[Boltzmann equation in r2SCAN+U, with Ac's mass set to 138.9] monoclinic Ac₂CrO₆ (C2/c), temperature: 600, mass of: Ac, mass: 138.9: average phonon linewidth-to-frequency ratio at 600 K from the r2SCAN+U Boltzmann transport equation with the mass of one element modified = 9.84 %